Computed values

Ga-Zn-O in the amorphous phase (Ga:Zn at. ratio 1:5), Zn atom (bonded to 4 O; 3.99 Å from the defect) at an O vacancy holding one H (charge -1; as H on metal; the missing O was bonded to 4 Zn; nearest metals Zn at 1.6 Å, Zn at 1.8 Å, Zn at 2.1 Å, Zn at 2.3 Å and Zn at 3.1 Å) by LAK on r2SCAN geometries (remark: such values missed their lab check; a learned potential made the glass; it may ionize in a larger cell; metals trap two of the electrons, and in HSE06 such forms are almost never as stable as charge +1) => quadrupole coupling C_Q of ⁶⁷Zn -21.1 MHz
Ga-Zn-O in the amorphous phase (Ga:Zn at. ratio 1:2), Zn atom (bonded to 4 O at 1.87 to 2.16 Å), defect-free, quenched sample 4 by LAK on r2SCAN geometries (remark: such values missed their lab check; a learned potential made the glass) => quadrupole coupling C_Q of ⁶⁷Zn 29.2 MHz
In-Zn-O in the amorphous phase (In:Zn at. ratio 5:1), Zn atom (bonded to 5 O; 3.78 Å from the defect) at an O vacancy (charge +2; the missing O was bonded to 2 In and 1 Zn; nearest metals Zn at 2.3 Å, In at 2.3 Å, In at 2.5 Å, Zn at 3.0 Å and Zn at 3.1 Å) by HSE06 on r2SCAN geometries (remark: such values missed their lab check; a learned potential made the glass) => quadrupole coupling C_Q of ⁶⁷Zn 20.2 MHz
In-Zn-O in the amorphous phase (In:Zn at. ratio 2:1), Zn atom (bonded to 4 O; 3.53 Å from the defect) at an O vacancy holding one H (charge +1; as H on metal; the missing O was bonded to 4 In; nearest metals In at 1.9 Å, In at 2.4 Å, In at 2.4 Å, In at 2.8 Å and Zn at 3.5 Å) by LAK on r2SCAN geometries (remark: such values missed their lab check; a learned potential made the glass) => quadrupole coupling C_Q of ⁶⁷Zn 9.6 MHz
amorphous InGaZnO_x (In/Ga/Zn molar ratio 1/1/2), Zn atom (bonded to 4 O at 1.90 to 2.03 Å) (the lower in coupling of 2 such), defect-free, quenched sample 8 by r2SCAN with semicore states (remark: such values missed their lab check; a learned potential made the glass) => quadrupole coupling C_Q of ⁶⁷Zn -22.3 MHz
amorphous In-Zn oxide (In:Zn = 1:5), Zn atom (bonded to 4 O; 3.82 Å from the defect) at an O vacancy (charge +2; the missing O was bonded to 2 In and 2 Zn; nearest metals In at 2.4 Å, In at 2.5 Å, Zn at 2.6 Å, Zn at 2.6 Å and Zn at 3.4 Å) by LAK on r2SCAN geometries (remark: such values missed their lab check; a learned potential made the glass) => quadrupole coupling C_Q of ⁶⁷Zn 12.3 MHz
amorphous InGaZnO_x (In/Ga/Zn molar ratio 5/1/6), Zn atom (with a share of the trapped electrons; neighbours O at 2.05, 2.13 and 2.17 Å; nearest metal Zn at 2.60 Å; 1.56 Å from the defect) at an O vacancy (charge 0; the missing O was bonded to 4 Zn; nearest metals Zn at 1.5 Å, Zn at 1.6 Å, Zn at 1.7 Å, Zn at 2.9 Å and Zn at 3.2 Å) by HSE06 on r2SCAN geometries (remark: such values missed their lab check; a learned potential made the glass) => quadrupole coupling C_Q of ⁶⁷Zn 20.6 MHz, field-gradient asymmetry η 0.31
In-Zn-O in the amorphous phase (In:Zn at. ratio 1:1), Zn atom (bonded to 4 O at 1.85 to 2.03 Å), defect-free, quenched sample 7 by r2SCAN with semicore states (remark: such values missed their lab check; a learned potential made the glass) => quadrupole coupling C_Q of ⁶⁷Zn -25.1 MHz
amorphous In-Ga-Zn oxide (In:Ga:Zn = 2:1:3), Zn atom (bonded to 4 O; 3.20 Å from the defect) at two interstitial H from a split H2 (charge 0; as one H on metal and a hydroxyl; the metals nearest to either H are Zn at 1.7 Å, Zn at 1.8 Å, Zn at 2.2 Å, In at 2.6 Å and In at 2.8 Å) by r²SCAN (remark: such values missed their lab check; a learned potential made the glass) => quadrupole coupling C_Q of ⁶⁷Zn 18.2 MHz, field-gradient asymmetry η 0.88
Ga-Zn-O in the amorphous phase (Ga:Zn at. ratio 1:1), Zn atom (bonded to 4 O; 3.48 Å from the defect) at interstitial H (charge +1; as a hydroxyl; nearest metals Ga at 2.4 Å, Zn at 2.7 Å, Ga at 2.8 Å, Zn at 2.8 Å and Ga at 3.4 Å) by HSE06 on r2SCAN geometries (remark: such values missed their lab check; a learned potential made the glass) => quadrupole coupling C_Q of ⁶⁷Zn -11.8 MHz
In-Zn-O in the amorphous phase (In:Zn at. ratio 1:3), Zn atom (bonded to 4 O at 1.92 to 2.06 Å), defect-free, quenched sample 7 by r2SCAN with semicore states (remark: such values missed their lab check; a learned potential made the glass) => quadrupole coupling C_Q of ⁶⁷Zn -20.1 MHz
amorphous Ga-Zn oxide (Ga:Zn = 5:1), Zn atom (bonded to 4 O; 3.65 Å from the defect) at interstitial H (charge +1; as a hydroxyl; nearest metals Ga at 2.5 Å, Ga at 2.6 Å, Ga at 3.1 Å, Ga at 3.4 Å and Ga at 3.5 Å) by HSE06 on r2SCAN geometries (remark: such values missed their lab check; a learned potential made the glass) => quadrupole coupling C_Q of ⁶⁷Zn 31.1 MHz
amorphous InGaZnO_x (In/Ga/Zn molar ratio 5/1/3), Zn atom (bonded to 4 O; 3.59 Å from the defect) at an O vacancy with one H 3.0 Å away (charge -1; as H on metal; the missing O was bonded to 1 Ga and 2 Zn; the metals nearest to the vacant site are Ga at 1.6 Å, Zn at 1.7 Å, Zn at 2.0 Å, Zn at 3.0 Å and Zn at 3.2 Å) by LAK on r2SCAN geometries (remark: such values missed their lab check; a learned potential made the glass; it may ionize in a larger cell; metals trap two of the electrons, and in HSE06 such forms are almost never as stable as charge +1) => quadrupole coupling C_Q of ⁶⁷Zn -23.1 MHz
amorphous In-Ga-Zn oxide (In:Ga:Zn = 1:2:1), Zn atom (bonded to 5 O at 2.00 to 2.14 Å), defect-free, quenched sample 6 by LAK on r2SCAN geometries (remark: such values missed their lab check; a learned potential made the glass) => quadrupole coupling C_Q of ⁶⁷Zn 23.0 MHz
amorphous InGaZnO_x (In/Ga/Zn molar ratio 1/3/6), Zn atom (bonded to 4 O at 1.90 to 2.04 Å), defect-free, quenched sample 7 by r2SCAN with semicore states (remark: such values missed their lab check; a learned potential made the glass) => quadrupole coupling C_Q of ⁶⁷Zn 19.8 MHz
amorphous InGaZnO_x (In/Ga/Zn molar ratio 1/3/2), Zn atom (bonded to 4 O; 3.81 Å from the defect) (the higher in coupling of 2 such) at an O vacancy (charge 0; the missing O was bonded to 2 Ga and 1 Zn; nearest metals Ga at 1.5 Å, Ga at 1.6 Å, Zn at 1.9 Å, Ga at 3.5 Å and Zn at 3.5 Å) by LAK on r2SCAN geometries (remark: such values missed their lab check; a learned potential made the glass) => quadrupole coupling C_Q of ⁶⁷Zn 22.6 MHz